When a surface W atom (bonded to 10 W, and to O of the adsorbate; 0.1 Å above the adsorbate-free surface's top heavy atom) beside reacted CoCp(CO)2 (split into C6H5CoO (on W) and CO (on W)) on bare W(110) (coverage 0.88 per nm²) is calculated with PBEsol ΔSCF on r2SCAN+rVV10 geometries (remark: its lab check passed, but had no case like this; other products may be lower), the core-level W 4f7/2 binding energy (from the Fermi level, calibrated to one measured line) is 31.41 eV and the core-level W 4f7/2 binding-energy shift (relative to the substrate's own line) is 0.02 eV.